First-principles data

formula  space group  functional  E_f [eV/atom]
AlGaIn₄Sb₆  P3m1  GGA-PBE  -0.11
AlGaInAs₃  P3m1  PET-MAD-S 1.6 (machine-learned potential)  -0.44